At the MACE-MPA-0+D3(BJ) (machine-learned potential) level, Cd3MnMg4S4Te4 (Cm, monoclinic) (uniaxially strained by +4.5% along [010]) shows an energy relative to the unstrained cell of 7.023 meV/atom and a uniaxial stress, positive in tension of 1.736 GPa. According to MACE-MPA-0 (machine-learned potential), ZrNaPO5 (C2/c, monoclinic) (+2.4% (001) biaxial strain) has an energy relative to the unstrained cell of 7.091 meV/atom and a mean in-plane stress, positive in tension of 3.481 GPa. At the r²SCAN+D3(BJ) level, phosphorus(III) fluoride (Ama2, orthorhombic) (-0.75% (100) biaxial strain) shows an energy relative to the unstrained cell of 0.614 meV/atom and a mean in-plane stress, positive in tension of -0.192 GPa. At the GFN1-xTB (tight binding) level, PbPt7 (Fm-3m, cubic) (+2% (110) biaxial strain) shows an energy relative to the unstrained cell of 4.523 meV/atom and a mean in-plane stress, positive in tension of 2.580 GPa. According to PBEsol, SnCu3 (P63/mmc, hexagonal) (+3% shear deformation between [0001] and [11-20]) has an energy relative to the unstrained cell of 2.668 meV/atom and a shear stress of 1.979 GPa. According to PET-OMat-S (machine-learned potential), CoNi4Cu3 (P2/m) (+2% biaxial strain in the (001) plane) has an energy relative to the unstrained cell of 9.309 meV/atom and a mean in-plane stress, positive in tension of 6.395 GPa. At the PET-OMat-S (machine-learned potential) level, Y2MnS4 (Fd-3m) (+3% uniaxial strain along [001]) shows an energy relative to the unstrained cell of 3.701 meV/atom and a uniaxial stress, positive in tension of 1.771 GPa. According to r2SCAN, BiIrS (P213, cubic) (uniaxially strained by -2.4% along [001]) has an energy relative to the unstrained cell of 8.991 meV/atom and a uniaxial stress, positive in tension of -6.149 GPa. According to r2SCAN, Co3RuNb2 (R-3m, rhombohedral) (under biaxial strain of +3% in the (0001) plane, other dimensions fixed) (remark: doubtful) has an energy relative to the unstrained cell of 39.15 meV/atom. At the HISS level, W3Au (Pm-3n) (+1.6% uniaxial strain along [111]) shows an energy relative to the unstrained cell of -0.431 meV/atom and a uniaxial stress, positive in tension of -0.337 GPa. According to TPSS, Tl3AsSe3 (R3m) (+0.75% uniaxial strain along [1-100]) has an energy relative to the unstrained cell of 0.051 meV/atom and a uniaxial stress, positive in tension of 0.101 GPa. At the SevenNet-0 (machine-learned potential) level, Ru3VNbSi2 (R3m, rhombohedral) (+3% (0001) biaxial strain) shows an energy relative to the unstrained cell of 16.53 meV/atom and a mean in-plane stress, positive in tension of 4.993 GPa.